Simulation summary

| crystal | symmetry | case | functional | remark | result |
|---|---|---|---|---|---|
| ZnInGaO₄ (indium gallium zinc oxide) | R3m | arsenic incorporated on the oxygen sublattice (As_O), at the 3a Wyckoff position with 1 Ga + 3 Zn neighbours, average distance 1.98 Å | r2SCAN with HSE06 band edges | this method missed its lab check on levels | zero-phonon transition energy for hole capture by the q = -1 defect 2.63 eV; relaxation energy E_rel (hole capture, initial charge -1) 0.64 eV; ⟨ħω⟩ (h⁺ capture, initial q = -1) 50 meV; lower bound on the HR factor for hole capture at charge -1 12.8; classical barrier for nonradiative hole capture in charge state -1 1.56 eV; free-to-bound emission linewidth at 300 K (hole capture in charge state -1) 0.49 eV |
| amorphous SiO2 with 4.1 OH per nm² | - | reaction O-H* + O-Ru(C5H5)* → (O)2Ru* + CpH (later ligand exchange; following O-H* + RuCp2 → O-Ru(C5H5)* + CpH; the grafted Ru is bonded to one O and one OH of the surface), 1.45 nm² cell | rev-vdW-DF2//r2SCAN+rVV10 | not checked against measurements; one patch of a glass that a learned potential made | E_rxn to the isolated products, best site sampled 3.78 eV |